{"formula": "Mo₃NS₅Se₆Ta₃", "case": "free-standing 2D crystal, dopants far apart", "xc": "PBEsol", "remark": "doubtful", "work function [eV]": 5.84}